DFT results

* Sr2Mg2Au2SiGe3 [C2]: r²SCAN volume 21.4 Å³/atom
* CrNi₅ [Cmmm, #65]: MACE-MPA-0 (machine-learned potential) volume 11.1 Å³/atom
* AlMgZn [P-62m, #189]: WC volume 17.6 Å³/atom
* FeSi-type GaPd: PBEsol (remark: doubtful) density of states within about 0.2 eV of the Fermi level 0.252 states/eV per atom
* Ca2LaInN [P4/mmm]: MS0 density of states within about 0.2 eV of the Fermi level 0.780 states/eV per atom
* Pt [R-3m, #166]: r²SCAN resistivity times mean free path, ρλ (in the basal plane) 3.811 10⁻¹⁶ Ω m², resistivity times mean free path, ρλ (along c) 6.623 10⁻¹⁶ Ω m², energy relative to the fcc structure 43.52 meV/atom
* TiTa [P21/m]: PBEsol volume 17.1 Å³/atom
* Ga₂S₅ [C2/m, #12]: DD-r²SCANH theoretical band gap 2.35 eV
* AsCs₂Rb [Fm-3m, #225]: r²SCANh theoretical smallest direct gap 1.800 eV
* NbRh₂Sn [I4/mmm, #139]: r²SCAN density of states within about 0.4 eV of the Fermi level 0.605 states/eV per atom, highest zone-centre vibration of the computed cell 248.1 cm⁻¹
* S₅SeTaTi₂ [P3m1, #156], 3 GPa: LDA density of states within about 0.2 eV of the Fermi level 0.350 states/eV per atom
* Ge₃Mo₂Si [Amm2, #38]: HISS+SOC theoretical band gap 0.00 eV